Task: estimate the r²SCAN+rVV10 result for a Mo atom (in ClMoO2; bonded to 2 O and Cl, and to O of the surface) of reacted MoO2Cl2 (split into ClMoO2 (on O and Y) and Cl (on Y)) on fluorinated bixbyite Y2O3(111), with 3.1 bridging F per nm² (coverage 0.52 per nm²) (remark: other products may be lower).
Answer: d_min(Mo–O) 1.68 Å, maximum Mo–O bond length 1.72 Å, internuclear distance of the molybdenum-chlorine bond 2.25 Å, d(Mo–O_surf) 1.82 Å and vertical distance above the highest heavy atom of the adsorbate-free surface 1.5 Å

Q: What does r²SCAN+rVV10 give for a Mo atom (in ClMoO2; bonded to 2 O and Cl, and to O and W of the surface) of the adsorbed product of the step MoO2Cl2 → MoO2Cl* + Cl* on W(110)-(2×1) with 0.5 ML of O in threefold hollow sites (coverage 0.88 × 10¹⁴ cm⁻²) (remark: the product may have lower forms)?
A: The d_min(Mo–O) is 1.77 Å, the maximum Mo–O bond length is 1.82 Å, the internuclear distance of the molybdenum-chlorine bond is 2.28 Å, the d(Mo–O_surf) is 2.20 Å, the d(Mo–W_surf) is 2.59 Å and the vertical distance above the highest heavy atom of the adsorbate-free surface is 1.1 Å.